Crystal  Case  Theory  Remark  Result
clean surface of InGaZnO₄ in the amorphous phase  C atom (bonded to 3 H and N; one of 2 alike) of intact adsorbed SiH3(NMe2), coverage 0.86 per nm²  r2SCAN ΔSCF on r2SCAN+rVV10 geometries  not checked against measurements; one small patch, and a learned potential made the glass; at best metastable, as a reacted form is lower  core-level C 1s binding-energy shift (relative to C bonded to 3 H and N in gaseous SiH3(NMe2)) -0.38 eV; initial-state part of the C 1s shift (relative to C bonded to 3 H and N in gaseous SiH3(NMe2)) 0.88 eV; final-state (screening) part of the C 1s shift (relative to C bonded to 3 H and N in gaseous SiH3(NMe2)) -1.26 eV
amorphous Si3N4 with 4.3 NH2 and 4.3 NH per nm²  C atom (bonded to H and 2 C; one of 3 alike) of intact adsorbed pyridine, coverage 0.86 per nm²  HSE06 ΔSCF on r2SCAN+rVV10 geometries  not checked against measurements; one small patch, and a learned potential made the glass; the surface is metastable, as it has a lower form; less sure, as electrons probably drifted into a level that the hole pulls down  core-level C 1s binding-energy shift (relative to C bonded to H and 2 C in gaseous pyridine, 1.39 and 1.39 Å from its heavy neighbours) -0.85 eV
α-SiO₂(0001) (quartz) with 9.7 geminal Si–OH groups per nm²  C atom (in C3H10N, which has no bond to the surface; bonded to 2 H, N and C) of reacted HNEtMe (turned into C3H10N (with H from the slab, with no bond to the surface)), coverage 0.70 per nm²  HSE06 ΔSCF on r2SCAN+rVV10 geometries  not checked against measurements; other products may be lower  core-level C 1s binding-energy shift (relative to C bonded to 2 H, N and C in gaseous HNEtMe) 1.23 eV
bare Mo(110)  C atom (in C4H10Al; bonded to 3 H and C; 3.9 Å above the adsorbate-free surface's top heavy atom) of reacted AlEt3 (split into C4H10Al (on Mo) and C2H5 (on Mo)), coverage 0.89 per nm²  PBEsol ΔSCF on r2SCAN+rVV10 geometries  not checked against measurements; other products may be lower  core-level C 1s binding-energy shift (relative to C bonded to 3 H and C in gaseous AlEt3, after adding the adsorbate-free surface's work function) -1.18 eV